We ran r2SCAN+rVV10 with HSE06 band edges on orthorhombic Si2N2O (010) with a cubic RbCl (100) overlayer and found that its valence band offset of RbCl with respect to Si2N2O is -1.18 eV and its conduction band offset of RbCl with respect to Si2N2O is -1.53 eV.
When hexagonal MoTe2 (0001) covered by cubic Ir (111) is calculated with r2SCAN+rVV10 (remark: this method failed a lab check: work of separation), the interface separation energy is 1.36 J/m².